Simulation summary

Within r2SCAN, okayamalite (B₂Ca₂O₇Si) is found to have a largest ωLO among the polar modes of 1343 cm⁻¹. Within r2SCAN, GaOSc₃ in Pm3̄m, No. 221 is found to have an rms atomic displacement of scandium per Cartesian direction at 0 K of 0.046 angstrom, an rms atomic displacement of gallium per Cartesian direction at 0 K of 0.043 angstrom and an rms atomic displacement of oxygen per Cartesian direction at 0 K of 0.052 angstrom.